Calculated properties

According to r2SCAN+rVV10, a loss peak (mostly the Si-H stretch of SiH bonded to three Si) in the infrared difference spectrum (after less before, reacting groups only, field normal to the surface, 20 cm-1 line width) of the step Cl* + H* → HCl(g) (at the two atoms of one dimer (Si-Cl and Si-H)) on otherwise clean Si0.75Ge0.25(001)-2×1 (2.4 nm² cell) (remark: not checked against measurements; the product may have lower forms) has an infrared intensity lost (per cell, as that of one line of the same height) of 12 km/mol.
According to r2SCAN+rVV10, a loss peak (mostly the O-H stretch of OH bonded to Si and Y) in the infrared difference spectrum (after less before, reacting groups only, field normal to the surface, 20 cm-1 line width) of the step Y-O-H* + HfCl4 → Y-O-HfCl3* + HCl (earlier: YCp3 binds at O-H and loses Cp as CpH, then H2O replaces the grafted group's Cp with OH, releasing CpH (twice)) on α-cristobalite SiO2(101) with 4.9 single silanols per nm² (1.6 nm² cell) (remark: not checked against measurements; one OH had gained or lost an atom beforehand, which the equation doesn't show; noisy force constants; the product may have lower forms) has an infrared intensity lost (per cell, as that of one line of the same height) of 28 km/mol.
According to r2SCAN+rVV10, a loss peak (mostly the O-H stretch of OH bonded to two Hf) in the infrared difference spectrum (after less before, reacting groups only, field normal to the surface, 20 cm-1 line width) of the step O-H* + HfCp2Cl2 → O-Hf(C5H5)2Cl* + HCl on hydroxylated monoclinic HfO<sub>2</sub>(-111) with terminal and bridging OH densities of 2.3 and 2.3 nm⁻² respectively (1.3 nm² cell) (remark: not checked against measurements; other bonds also changed, which the equation doesn't show; the product may have lower forms) has an infrared intensity lost (per cell, as that of one line of the same height) of 13 km/mol.
At the r2SCAN+rVV10 level, a loss peak (mostly the symmetric C-H stretch of CH3 bonded to N) in the infrared difference spectrum (after less before, reacting groups only, field normal to the surface, 20 cm-1 line width) of the step N-Hf(NH2)(NMe2)2* + NH3 → N-Hf(NH2)2(NMe2)* + HNMe2 (earlier: Hf(NMe2)4 binds at N-H and loses NMe2 as HNMe2, then NH3 replaces the grafted group's NMe2 with NH2, releasing HNMe2) on (0001) face of beta-Si<sub>3</sub>N<sub>4</sub> carrying 6.0 NH<sub>2</sub> sites and 6.0 NH sites per nm² (1.5 nm² cell) (remark: not checked against measurements; the product may have lower forms) shows an infrared intensity lost (per cell, as that of one line of the same height) of 77 km/mol.